Simulation summary

ordered In0.25Ga0.75As (space group Amm2); r2SCAN+D3(BJ) (remark: doubtful: it includes the strain energy of another functional's geometry); E_form: -0.32 eV/atom
TeS (space group C2); LDA (remark: doubtful: it relaxed to a cell whose proportions differ from the given one's by over 8%); E_form: 0.01 eV/atom
ZnSnGeO5 (space group C2/c); PBEsol; E_form: -1.66 eV/atom
CoPdSb2 (space group P-3m1); rev-vdW-DF2 (remark: doubtful: it includes the strain energy of another functional's geometry); E_form: -0.28 eV/atom
Hg2Zn3SeS3Te (space group Pm); PET-OMAD-S (machine-learned potential); E_form: -0.43 eV/atom
AgSn4 (space group Ccce); HSE06; E_form: 0.12 eV/atom
Mo3S2Se3Te (space group Cm); rVV10; E_form: -0.63 eV/atom
UCrO4 (space group P21/c); MS-PBEl (remark: doubtful: it includes the strain energy of another functional's geometry); E_form: -2.63 eV/atom
BaSrCdAs2 (space group Cmc21); PBEsol; E_form: -0.99 eV/atom
Ta3Mo (space group P4/nmm); HSE06 (remark: doubtful: it includes the strain energy of another functional's geometry); E_form: -0.12 eV/atom
Ba4SrAu (space group P21/m); MACE-MPA-0 (machine-learned potential); E_form: -0.22 eV/atom
WMo2Ge6 (space group Immm); r2SCAN; E_form: -0.02 eV/atom
stishovite (SiO2) (space group P42/mnm); HSE06; E_form: -2.76 eV/atom [lab value: formation enthalpy = -874.4 kJ/mol (stishovite, 298 K)]
Ta3V2S8 (space group C2/m); AM05 (remark: doubtful: it includes the strain energy of another functional's geometry); E_form: -1.00 eV/atom
BaSeAs2O8 (space group C2/m); HSE06; E_form: -1.40 eV/atom
Ti6TaMoCu4 (space group I4/mmm); PET-OMat-S (machine-learned potential); E_form: -0.05 eV/atom